Calculated properties

monoclinic zirconium oxide (P2_1/c), substitutional Ga on the Zr site adjacent to substitutional N on the O site, charge +1, spin 1/2, on the O site with 3 Zr at a mean 2.09 Å, about C1 symmetry, nucleus: O with 3 Zr at 2.11 to 2.22 Å, 2.73 Å from the atom with the most spin by HSE06 (remark: this charge is never the stable one) → isotropic ¹⁷O HFCC -5.49 MHz, A_dip(¹⁷O) (A∥ = A_iso + 2A_dip) -3.73 MHz, oxygen-17 quadrupole coupling constant (QCC) -0.47 MHz, EFG asymmetry parameter η 0.71, site spin magnetisation (Voronoi-cell integration) 0.020 electrons, s-projected spin magnetization within the atom's PAW sphere 0.001 electrons
sapphire (aluminium oxide), substitutional Mg on the Al site adjacent to substitutional Mg on the Al site, charge 0, spin 1, about Ci symmetry, nucleus: O with 4 Al at 1.87 to 2.04 Å, 2.51 Å from the atom with the most spin, mean of 2 alike by HSE06 → isotropic ¹⁷O HFCC -8.22 MHz, A_dip(¹⁷O) (A∥ = A_iso + 2A_dip) -11.5 MHz, site spin magnetisation (Voronoi-cell integration) 0.131 electrons, s-projected spin magnetization within the atom's PAW sphere 0.003 electrons, spin-up minus spin-down p occupation in the atom's PAW sphere 0.117 electrons